Computed values

With r2SCAN+U+rVV10, we obtain for KCoMnCl$_6$ (P1, #1) a V/N of 25.8 Å³/atom.

With DFT (r2SCAN), we obtain for CsCaHfF$_7$ (Cmcm, #63) a V/N of 16.8 Å³/atom.